Relaxed structures from a DFT study of interstitial O near the interface of amorphous Al2O3 on amorphous In3GaZn2O8

They can include metastable forms and reference structures, such as a clean host or a free molecule. Learned potentials proposed many of the starting structures, and made any amorphous part.

A periodic cell (Al52Ga10In30O159Zn20, charge +1, net moment 1 μB), relaxed in r2SCAN:
271
Lattice="11 0 0 0 11 0 0 0 26.1985" pbc="T T T"
O 0.328 10.066 0.214
O 7.542 9.474 0.253
In 8.233 3.513 0.412
In 2.554 3.744 0.649
O 5.536 7.158 0.618
Zn 6.937 0.238 0.815
Zn 3.598 0.338 0.781
O 9.229 5.178 1.001
Ga 5.727 5.27 1.048
In 3.466 7.452 1.107
In 9.399 9.113 1.085
O 5.976 3.193 1.157
O 1.318 7.735 1.165
O 3.852 5.217 1.421
In 0.089 6.033 1.418
Zn 0.046 2.418 1.633
O 9.18 2.233 1.718
O 3.273 9.671 1.737
O 3.291 2.036 1.915
Zn 1.339 9.72 1.961
O 1.042 3.97 2.274
O 5.848 0.106 2.432
O 9.447 7.491 2.406
O 0.863 0.789 2.571
O 8.857 10.524 2.579
Zn 8.463 5.727 2.705
In 5.327 2.117 2.793
O 6.531 5.635 2.75
O 3.952 7.263 3.167
Zn 4.126 5.191 3.421
Ga 10.326 0.098 3.52
Ga 2.339 1.542 3.473
Zn 8.875 2.732 3.539
O 0.576 6.512 3.612
O 0.242 9.441 3.631
In 4.299 9.464 3.556
O 7.164 1.972 3.927
O 9.447 4.511 4.007
Ga 10.204 7.737 4.111
In 7.274 10.706 4.14
O 4.707 3.526 4.205
O 6.16 8.933 4.223
O 3.557 0.376 4.267
In 0.65 4.438 4.312
Zn 2.319 7.126 4.278
O 10.056 1.514 4.621
In 6.425 6.894 4.553
O 2.653 5.294 4.825
O 1.77 2.576 4.892
O 8.553 7.134 5.008
O 2.951 8.726 5.205
Zn 1.19 9.504 5.362
In 6.318 2.878 5.613
O 8.863 10.174 5.566
O 6.863 4.991 5.664
O 10.868 8.099 5.895
Zn 4.318 0.497 6.032
O 6.36 0.506 5.974
In 8.965 5.012 6.045
In 3.144 3.877 6.17
O 5.152 6.917 6.24
O 0.112 4.832 6.312
In 9.169 1.043 6.482
Zn 1.165 1.598 6.522
O 4.512 2.368 6.6
O 8.146 2.951 6.734
In 8.906 8.419 6.826
O 1.222 10.664 6.856
Zn 0.406 6.564 7.048
In 3.893 8.254 7.086
Zn 5.861 5.471 7.28
O 10.62 1.939 7.578
O 9.375 6.439 7.648
O 4.318 10.293 7.596
O 2.115 2.843 7.743
O 1.8 7.756 7.86
O 7.164 8.741 7.919
O 4.174 4.706 8.046
In 6.453 10.764 7.973
Ga 0.95 9.472 8.197
O 8.374 0.543 8.4
In 3.989 2.535 8.679
In 7.755 2.783 8.81
O 10.202 9.166 8.777
O 5.929 1.7 8.879
O 6.835 4.827 8.887
In 0.381 3.035 9.11
Zn 8.63 5.63 9.231
O 4.392 8.012 9.197
O 9.431 3.883 9.724
Zn 2.298 7.506 9.789
In 6.576 8.153 9.82
O 1.848 9.647 9.825
In 3.987 10.087 9.821
O 3.323 1.064 10.024
In 4.826 5.218 9.99
In 9.282 0.162 10.219
O 6.098 10.187 10.195
Ga 10.168 8.092 10.325
O 1.83 3.778 10.396
O 8.518 7.237 10.393
O 10.921 1.37 10.462
Zn 1.565 0.421 10.645
O 0.538 6.94 10.639
O 4.637 3.274 10.708
O 7.891 1.737 10.798
Zn 5.903 1.597 10.877
O 3.222 6.319 11.031
O 6.038 6.503 11.078
O 9.871 9.555 11.519
Ga 3.031 2.807 11.565
In 9.005 3.143 11.799
In 1.434 5.35 11.815
O 3.8 9.498 11.981
Zn 7.832 6.548 12.153
O 2.052 1.388 12.309
In 4.552 7.427 12.266
O 10.882 3.816 12.428
O 7.898 4.679 12.636
O 5.339 1.211 12.677
O 6.299 8.506 12.705
Zn 5.601 10.32 12.755
O 2.862 4.133 12.858
Ga 0.485 1.98 12.989
O 9.699 1.529 13.107
Ga 9.921 9.026 13.299
O 8.75 7.603 13.525
In 2.58 9.321 13.612
O 0.647 8.518 13.821
O 0.73 5.788 13.858
O 3.473 7.431 13.998
Ga 5.86 2.076 14.193
O 5.638 3.926 14.209
Al 10.892 4.309 14.158
O 0.436 0.312 14.293
Al 7.476 4.273 14.312
Zn 3.82 4.517 14.383
O 7.642 2.485 14.54
O 0.831 2.898 14.623
In 7.136 8.494 14.622
O 6.326 10.428 14.668
O 1.654 10.968 14.661
O 9.366 9.945 14.837
Al 0.701 7.127 14.939
O 9.386 4.566 14.997
In 9.125 1.124 15.162
O 7.243 5.749 15.375
O 3.076 9.335 15.706
O 5.208 1.561 15.909
O 10.195 7.28 15.887
Al 3.648 7.581 15.878
O 4.039 5.743 15.963
Al 8.937 6.008 15.982
O 5.599 7.68 15.975
O 2.979 3.501 16.23
O 1.904 6.831 16.152
Al 6.131 0.062 16.281
Al 9.758 8.99 16.333
Al 1.176 2.619 16.359
Al 5.753 5.853 16.437
Al 1.94 10.462 16.469
O 10.357 2.079 16.638
O 8.077 8.456 16.647
Al 2.336 5.156 16.711
O 7.815 0.4 16.773
O 2.002 1.155 16.911
Al 4.517 2.863 16.943
O 0.312 9.727 16.947
O 0.629 4.287 16.972
O 5.732 4.163 17.223
Al 9.773 3.575 17.41
O 5.478 9.849 17.399
O 8.87 5.154 17.53
Al 6.528 8.281 17.509
O 8.038 2.875 17.847
O 3.809 7.749 17.876
O 6.6 6.412 17.989
Al 7.253 4.436 18.133
O 2.603 10.255 18.215
Al 7.904 1.215 18.34
Al 4.101 9.388 18.39
O 4.188 2.047 18.453
O 2.507 5.3 18.458
Al 0.793 9.628 18.721
Al 2.521 1.187 18.752
O 1.42 2.601 18.896
Al 2.679 6.957 18.979
Al 1.091 4.374 19.148
O 6.455 0.611 19.171
O 10.184 3.503 19.196
O 1.302 8.01 19.172
O 6.797 8.563 19.262
O 10.12 9.108 19.285
O 9.322 0.884 19.365
O 0.01 5.765 19.442
O 0.792 0.223 19.576
Al 10.87 1.865 19.575
Al 7.184 6.825 19.712
O 7.481 4.757 19.882
Al 10.633 7.445 19.926
Al 5.065 1.566 19.971
Al 9.406 5.051 19.974
O 8.897 6.827 20.05
O 4.505 9.375 20.163
Al 6.355 10.015 20.316
Al 9.445 10.367 20.288
O 3.343 0.9 20.407
O 3.398 6.795 20.573
O 1.796 4.349 20.944
O 5.899 6.411 20.882
O 5.891 2.856 20.97
O 7.943 10.236 21.096
O 0.396 1.913 21.314
Al 6.105 4.656 21.333
Al 4.799 7.783 21.327
O 5.545 0.388 21.396
Al 0.926 0.204 21.502
Al 3.769 10.506 21.503
O 9.819 4.647 21.646
O 0.132 7.436 21.633
O 2.053 9.841 21.554
Al 2.915 5.522 21.687
O 10.387 10.406 21.754
O 6.142 8.806 21.98
Al 1.335 3.11 22.118
O 4.333 4.586 22.218
Al 6.482 1.7 22.311
Al 1.672 8.173 22.412
Al 0.088 5.767 22.552
O 3.594 8.295 22.599
O 8.144 2.297 22.695
Al 7.523 9.586 22.683
O 7.155 4.864 22.834
O 1.86 6.328 22.845
O 2.733 2.419 23.013
Al 8.789 4.098 22.987
O 3.954 10.927 23.31
O 0.991 0.424 23.448
O 0.612 4.063 23.361
Al 4.112 3.406 23.524
O 8.942 8.901 23.492
Al 10.409 10 23.454
O 7.001 0.094 23.584
O 5.558 2.396 23.693
O 9.783 5.889 23.785
Al 2.624 0.87 23.901
O 0.709 8.815 23.873
O 4.964 6.44 24.068
Al 6.509 5.763 24.241
Al 4.104 7.909 24.227
Al 8.511 1.504 24.27
Al 9.204 7.377 24.44
Al 5.383 10.804 24.366
O 9.802 0.325 24.582
O 9.309 3.358 24.611
O 5.349 9.098 24.828
O 7.509 7.112 24.857
Al 0.033 3.857 24.989
O 3.976 3.387 25.305
Al 0.501 0.609 25.378
O 2.777 8.046 25.356
O 2.319 0.621 25.575
Al 5.657 2.59 25.599
O 6.552 4.598 25.575
Al 0.985 8.407 25.635
O 7.43 1.782 25.664
O 5.159 0.768 25.842
O 10.23 7.764 25.813
Al 6.511 8.214 25.841
O 0.43 2.334 25.871
O 0.995 4.96 25.979

A periodic cell (Al52Ga10In30O159Zn20, charge +1, net moment 1 μB), relaxed in r2SCAN:
271
Lattice="11 0 0 0 11 0 0 0 26.1985" pbc="T T T"
O 0.323 10.07 0.215
O 7.528 9.47 0.262
In 8.237 3.509 0.4
In 2.55 3.75 0.644
O 5.537 7.159 0.628
Zn 6.903 0.23 0.803
Zn 3.58 0.345 0.774
O 9.227 5.175 1.008
Ga 5.729 5.271 1.046
In 3.463 7.454 1.102
In 9.386 9.107 1.092
O 5.972 3.195 1.157
O 1.312 7.733 1.165
O 3.853 5.217 1.424
In 0.089 6.03 1.422
Zn 0.047 2.431 1.623
O 9.181 2.239 1.723
O 3.273 9.676 1.738
O 3.297 2.04 1.922
Zn 1.338 9.716 1.951
O 1.041 3.984 2.278
O 5.846 0.113 2.444
O 9.453 7.487 2.425
O 0.868 0.799 2.564
O 8.866 10.516 2.593
Zn 8.466 5.722 2.709
In 5.337 2.126 2.8
O 6.532 5.63 2.758
O 3.949 7.267 3.165
Zn 4.136 5.191 3.417
Ga 10.342 0.104 3.508
Ga 2.344 1.54 3.474
Zn 8.883 2.736 3.543
O 0.586 6.519 3.637
O 0.255 9.444 3.636
In 4.309 9.464 3.554
O 7.175 1.969 3.943
O 9.457 4.514 4.021
Ga 10.212 7.743 4.131
In 7.284 10.702 4.147
O 4.716 3.527 4.222
O 6.177 8.926 4.197
O 3.539 0.361 4.286
In 0.663 4.442 4.323
Zn 2.335 7.128 4.295
O 10.066 1.509 4.621
In 6.439 6.895 4.556
O 2.67 5.295 4.835
O 1.784 2.577 4.898
O 8.563 7.139 5.035
O 2.994 8.713 5.237
Zn 1.227 9.494 5.344
In 6.343 2.874 5.63
O 8.851 10.165 5.598
O 6.874 4.987 5.668
O 10.881 8.114 5.921
Zn 4.316 0.491 6.046
O 6.344 0.478 5.978
In 8.977 5.016 6.058
In 3.179 3.869 6.163
O 0.125 4.815 6.334
O 5.23 6.973 6.287
In 9.199 1.043 6.483
Zn 1.211 1.576 6.525
O 4.543 2.363 6.615
O 8.181 2.95 6.745
O 1.274 10.645 6.841
In 8.897 8.416 6.858
Zn 0.419 6.559 7.052
In 3.925 8.267 7.135
Zn 5.903 5.492 7.295
O 10.678 1.849 7.618
O 2.161 2.828 7.748
O 9.399 6.444 7.66
O 4.311 10.327 7.657
O 1.825 7.738 7.878
O 4.21 4.727 8.048
O 7.211 8.76 8.05
In 6.463 10.76 7.985
Ga 0.969 9.444 8.167
O 8.382 0.559 8.389
In 4.047 2.571 8.688
In 7.81 2.788 8.838
O 10.23 9.188 8.811
O 5.973 1.712 8.89
O 6.881 4.835 8.892
In 0.41 3.058 9.084
Zn 8.674 5.626 9.254
O 4.406 8.027 9.257
O 9.486 3.866 9.696
Zn 2.343 7.469 9.805
O 1.868 9.697 9.782
In 3.981 10.117 9.875
In 4.901 5.264 9.994
In 6.617 8.223 9.987
In 9.359 0.098 10.143
O 3.287 1.18 10.173
O 6.075 10.274 10.216
O 1.857 3.758 10.392
O 8.56 7.218 10.427
Ga 10.212 8.072 10.355
Zn 1.514 0.44 10.538
O 10.929 1.399 10.501
O 0.59 6.928 10.637
O 4.745 3.31 10.669
O 8.009 1.675 10.842
Zn 6.029 1.566 10.872
O 3.247 6.271 11.062
O 6.066 6.515 11.156
Ga 3.118 2.847 11.465
O 9.9 9.544 11.523
In 9.234 2.987 11.84
In 1.449 5.316 11.867
O 3.719 9.498 11.971
Zn 7.91 6.388 12.146
In 4.509 7.46 12.298
O 10.873 3.981 12.438
O 2.15 1.27 12.479
O 5.353 1.248 12.638
O 7.946 4.529 12.578
O 6.257 8.596 12.646
O 2.896 4.018 12.849
Zn 5.487 10.347 12.787
O 9.913 1.392 13.299
Ga 9.914 8.983 13.304
O 3.106 0.858 13.442
O 8.692 7.586 13.49
In 2.464 9.446 13.644
Ga 0.664 1.422 13.721
O 0.614 8.376 13.723
O 0.926 5.661 14.023
O 3.411 7.524 13.999
Ga 5.843 2.073 14.203
O 5.646 3.914 14.2
Al 10.947 4.236 14.165
Al 7.498 4.224 14.263
Zn 3.806 4.468 14.39
O 7.651 2.425 14.475
In 7.11 8.516 14.576
O 1.195 10.905 14.586
O 6.296 10.462 14.663
O 0.907 2.881 14.757
O 9.376 9.929 14.827
Al 0.724 7.094 14.948
O 9.412 4.514 14.987
In 9.046 1.071 15.247
O 7.244 5.712 15.33
O 3.025 9.392 15.701
O 10.176 7.251 15.847
O 5.191 1.581 15.913
O 4.013 5.768 15.901
Al 8.935 5.968 15.938
Al 3.616 7.638 15.856
O 5.588 7.689 15.93
O 1.893 6.903 16.218
Al 6.075 0.065 16.287
O 2.966 3.534 16.292
Al 9.731 8.952 16.314
Al 1.779 10.506 16.293
Al 5.737 5.857 16.382
Al 1.197 2.649 16.541
O 8.042 8.465 16.617
O 10.342 2.064 16.68
Al 2.331 5.206 16.695
O 7.756 0.39 16.804
O 2.023 1.134 16.865
Al 4.496 2.873 16.961
O 0.596 4.333 17.021
O 0.245 9.711 16.95
O 5.703 4.18 17.204
Al 9.736 3.579 17.404
O 5.444 9.848 17.39
O 8.842 5.156 17.509
Al 6.497 8.282 17.487
O 7.999 2.88 17.833
O 3.816 7.757 17.861
O 6.578 6.416 17.957
Al 7.224 4.457 18.111
O 2.548 10.253 18.208
Al 7.861 1.227 18.36
O 2.501 5.314 18.448
Al 4.048 9.407 18.361
O 4.163 2.034 18.454
Al 2.498 1.132 18.714
Al 0.79 9.625 18.691
O 1.381 2.587 18.767
Al 2.669 6.973 18.953
Al 1.063 4.39 19.094
O 6.416 0.614 19.177
O 10.157 3.505 19.19
O 1.285 8.008 19.172
O 6.776 8.566 19.242
O 10.109 9.109 19.29
O 9.285 0.892 19.365
Al 10.841 1.863 19.539
O 10.989 5.768 19.454
O 0.755 0.227 19.555
Al 7.163 6.832 19.688
O 7.456 4.76 19.865
Al 10.615 7.453 19.922
Al 5.024 1.567 19.977
Al 9.384 5.056 19.971
O 8.873 6.828 20.038
O 4.481 9.383 20.146
Al 6.328 10.015 20.301
Al 9.427 10.369 20.277
O 3.299 0.901 20.405
O 3.386 6.801 20.551
O 1.799 4.322 20.895
O 5.884 6.418 20.869
O 5.867 2.86 20.965
O 7.919 10.236 21.081
O 0.401 1.925 21.27
Al 6.087 4.663 21.319
Al 4.777 7.788 21.304
O 5.513 0.392 21.398
Al 0.91 0.211 21.473
O 2.027 9.839 21.549
Al 3.743 10.503 21.494
O 9.788 4.652 21.647
Al 2.897 5.514 21.644
O 0.097 7.447 21.636
O 10.364 10.429 21.748
O 6.117 8.81 21.972
Al 1.332 3.112 22.094
O 4.317 4.596 22.208
Al 6.457 1.702 22.301
Al 1.651 8.169 22.397
Al 0.063 5.772 22.541
O 3.575 8.288 22.59
O 8.123 2.288 22.688
Al 7.506 9.584 22.668
O 7.136 4.861 22.827
O 1.841 6.318 22.806
O 2.725 2.426 23.006
Al 8.763 4.077 22.975
O 0.601 4.06 23.338
O 3.93 10.921 23.308
O 0.972 0.437 23.438
Al 10.399 10.004 23.441
Al 4.1 3.418 23.518
O 8.928 8.904 23.482
O 6.987 0.091 23.581
O 5.544 2.4 23.691
O 9.791 5.894 23.8
Al 2.606 0.877 23.89
O 0.697 8.817 23.869
O 4.952 6.435 24.09
Al 6.502 5.762 24.237
Al 4.09 7.906 24.216
Al 8.483 1.483 24.26
Al 9.197 7.384 24.435
Al 5.363 10.8 24.356
O 9.786 0.319 24.58
O 9.294 3.357 24.599
O 5.335 9.096 24.825
O 7.501 7.113 24.851
Al 0.021 3.865 24.968
O 3.97 3.394 25.303
Al 0.485 0.614 25.369
O 2.766 8.045 25.353
O 2.305 0.634 25.568
Al 5.649 2.592 25.595
O 6.552 4.598 25.574
Al 0.973 8.411 25.63
O 7.419 1.78 25.663
O 5.147 0.765 25.837
O 10.217 7.773 25.817
Al 6.5 8.211 25.834
O 0.41 2.341 25.863
O 0.989 4.957 25.973

A periodic cell (Al52Ga10In30O159Zn20, charge +1, net moment 1 μB), relaxed in r2SCAN:
271
Lattice="11 0 0 0 11 0 0 0 26.1985" pbc="T T T"
O 0.325 10.067 0.212
O 7.535 9.475 0.252
In 8.229 3.517 0.409
In 2.551 3.746 0.646
O 5.532 7.161 0.62
Zn 6.929 0.239 0.811
Zn 3.593 0.339 0.778
O 9.225 5.18 1.005
Ga 5.725 5.273 1.047
In 3.461 7.454 1.105
In 9.391 9.109 1.084
O 5.974 3.195 1.155
O 1.312 7.735 1.164
O 3.849 5.218 1.422
In 0.086 6.032 1.42
Zn 0.043 2.423 1.627
O 9.177 2.236 1.714
O 3.271 9.672 1.737
O 3.292 2.038 1.916
Zn 1.336 9.718 1.957
O 1.038 3.977 2.273
O 5.845 0.11 2.434
O 9.445 7.491 2.413
O 0.862 0.792 2.562
O 8.854 10.521 2.577
Zn 8.46 5.728 2.709
In 5.329 2.121 2.793
O 6.527 5.635 2.753
O 3.942 7.263 3.168
Zn 4.123 5.189 3.42
Ga 10.327 0.099 3.507
Ga 2.337 1.541 3.47
Zn 8.87 2.734 3.534
O 0.573 6.514 3.621
O 0.243 9.443 3.633
In 4.293 9.459 3.559
O 7.163 1.97 3.935
O 9.444 4.511 4.012
Ga 10.201 7.74 4.12
In 7.27 10.701 4.14
O 4.706 3.525 4.209
O 6.158 8.927 4.214
O 3.541 0.366 4.273
In 0.649 4.438 4.314
Zn 2.317 7.126 4.287
O 10.052 1.51 4.608
In 6.423 6.891 4.559
O 2.655 5.293 4.829
O 1.771 2.577 4.889
O 8.55 7.133 5.018
O 2.955 8.72 5.221
Zn 1.193 9.503 5.361
In 6.317 2.877 5.621
O 8.848 10.167 5.574
O 6.86 4.991 5.668
O 10.862 8.105 5.907
Zn 4.309 0.493 6.035
O 6.343 0.493 5.973
In 8.964 5.003 6.053
In 3.147 3.877 6.174
O 0.112 4.831 6.314
O 5.173 6.931 6.264
In 9.166 1.047 6.467
Zn 1.174 1.594 6.519
O 4.515 2.365 6.605
O 8.139 2.953 6.745
In 8.891 8.411 6.836
O 1.206 10.662 6.858
Zn 0.401 6.561 7.051
In 3.897 8.252 7.107
Zn 5.874 5.473 7.294
O 10.617 1.968 7.539
O 4.306 10.297 7.61
O 2.125 2.839 7.745
O 9.375 6.43 7.659
O 1.8 7.746 7.867
O 7.176 8.743 7.972
In 6.444 10.759 7.974
O 4.186 4.71 8.058
Ga 0.946 9.456 8.19
O 8.368 0.55 8.378
In 4.008 2.545 8.682
In 7.782 2.771 8.834
O 10.198 9.164 8.794
O 5.949 1.706 8.892
O 6.847 4.82 8.901
In 0.38 3.033 9.094
Zn 8.645 5.608 9.249
O 4.389 8.015 9.23
O 9.443 3.859 9.754
Zn 2.307 7.482 9.795
O 1.838 9.648 9.815
In 3.969 10.099 9.838
In 6.58 8.173 9.887
O 3.296 1.089 10.031
In 4.859 5.216 10.009
In 9.3 0.086 10.156
O 6.081 10.217 10.189
Ga 10.182 8.061 10.337
O 10.889 1.353 10.399
O 1.824 3.756 10.402
O 8.526 7.218 10.405
Zn 1.521 0.422 10.601
O 0.547 6.9 10.627
O 4.659 3.27 10.707
O 7.939 1.662 10.84
Zn 5.943 1.565 10.882
O 3.227 6.288 11.043
O 6.048 6.499 11.129
Ga 3.05 2.779 11.535
O 9.88 9.533 11.508
In 9.11 2.994 11.85
In 1.441 5.309 11.825
O 3.751 9.517 11.975
Zn 7.879 6.473 12.149
O 2.039 1.351 12.269
In 4.515 7.456 12.265
O 10.928 3.709 12.507
O 8.004 4.614 12.63
O 5.316 1.235 12.672
O 6.254 8.561 12.676
Zn 5.532 10.347 12.779
O 2.856 4.063 12.874
O 9.906 1.316 13.232
Ga 0.619 1.92 13.225
Ga 9.909 9.05 13.299
O 8.719 7.631 13.506
In 2.533 9.407 13.63
O 0.702 5.787 13.832
O 0.633 8.522 13.794
O 3.433 7.48 13.987
Ga 5.888 2.063 14.189
O 5.677 3.914 14.207
Al 10.9 4.302 14.197
O 2.743 0.643 14.29
Al 7.513 4.253 14.297
O 7.701 2.447 14.444
Zn 3.841 4.471 14.38
O 1.434 0.151 14.577
In 7.099 8.491 14.59
O 0.867 2.939 14.739
O 6.339 10.448 14.669
Al 0.703 7.135 14.909
O 9.451 9.973 14.854
O 9.398 4.541 15.052
In 9.134 1.099 15.212
O 7.25 5.742 15.355
O 2.991 9.331 15.703
O 5.253 1.584 15.919
O 4.037 5.745 15.923
O 10.195 7.277 15.868
Al 3.619 7.592 15.852
Al 8.93 6.018 15.994
O 5.586 7.684 15.951
O 1.891 6.817 16.134
Al 6.135 0.065 16.288
O 2.988 3.507 16.276
Al 9.753 8.981 16.326
Al 5.749 5.856 16.412
Al 1.872 10.485 16.415
Al 1.199 2.628 16.473
O 8.066 8.449 16.616
O 10.369 2.067 16.685
Al 2.35 5.166 16.71
O 7.818 0.392 16.79
O 2.03 1.143 16.918
O 0.286 9.739 16.95
Al 4.525 2.862 16.958
O 0.623 4.31 17.02
O 5.725 4.176 17.219
Al 9.764 3.59 17.404
O 5.464 9.848 17.384
O 8.861 5.171 17.546
Al 6.519 8.283 17.492
O 8.027 2.884 17.826
O 3.799 7.749 17.855
O 6.591 6.422 17.971
Al 7.244 4.447 18.129
O 2.58 10.245 18.209
Al 7.898 1.227 18.348
Al 4.081 9.391 18.37
O 4.187 2.039 18.46
O 2.513 5.311 18.456
Al 0.797 9.632 18.714
Al 2.517 1.165 18.75
O 1.409 2.6 18.841
Al 2.676 6.966 18.972
Al 1.079 4.386 19.117
O 6.448 0.615 19.166
O 10.173 3.508 19.193
O 1.294 8.01 19.167
O 6.793 8.57 19.244
O 10.118 9.114 19.283
O 9.311 0.894 19.371
O 0.004 5.772 19.447
O 0.785 0.231 19.567
Al 10.862 1.871 19.558
Al 7.176 6.834 19.7
O 7.469 4.76 19.877
Al 10.625 7.453 19.924
Al 5.056 1.566 19.977
Al 9.398 5.058 19.967
O 8.886 6.833 20.044
O 4.497 9.377 20.148
Al 6.347 10.017 20.304
Al 9.44 10.372 20.284
O 3.328 0.901 20.412
O 3.393 6.803 20.567
O 1.796 4.343 20.921
O 5.892 6.416 20.872
O 5.886 2.857 20.972
O 7.935 10.236 21.087
O 0.402 1.922 21.294
Al 6.099 4.66 21.327
Al 4.791 7.786 21.318
O 5.537 0.387 21.391
Al 0.922 0.212 21.493
O 2.041 9.841 21.547
Al 3.76 10.501 21.5
O 9.807 4.655 21.642
O 0.117 7.447 21.633
Al 2.908 5.521 21.668
O 10.38 10.42 21.751
O 6.134 8.808 21.971
Al 1.335 3.117 22.107
O 4.328 4.592 22.211
Al 6.477 1.698 22.312
Al 1.663 8.176 22.405
Al 0.077 5.773 22.543
O 3.588 8.302 22.594
O 8.139 2.3 22.694
Al 7.515 9.589 22.675
O 7.147 4.869 22.831
O 1.852 6.329 22.827
O 2.729 2.428 23.01
Al 8.782 4.103 22.982
O 0.606 4.067 23.35
O 3.946 10.93 23.306
O 0.988 0.433 23.441
Al 10.403 10.005 23.448
Al 4.109 3.414 23.52
O 8.935 8.906 23.487
O 6.99 0.096 23.576
O 5.553 2.4 23.692
O 9.778 5.893 23.783
Al 2.62 0.878 23.895
O 0.703 8.82 23.87
O 4.956 6.442 24.07
Al 6.503 5.766 24.238
Al 4.096 7.911 24.222
Al 8.513 1.515 24.269
Al 9.197 7.382 24.435
Al 5.375 10.805 24.362
O 9.799 0.328 24.579
O 9.306 3.361 24.607
O 5.341 9.1 24.826
O 7.502 7.116 24.853
Al 0.032 3.86 24.98
O 3.973 3.392 25.302
Al 0.498 0.611 25.374
O 2.77 8.046 25.353
O 2.317 0.625 25.57
Al 5.654 2.591 25.596
O 6.549 4.604 25.574
Al 0.978 8.409 25.631
O 7.427 1.786 25.66
O 5.155 0.769 25.839
O 10.223 7.768 25.811
Al 6.504 8.216 25.838
O 0.426 2.337 25.866
O 0.992 4.961 25.975
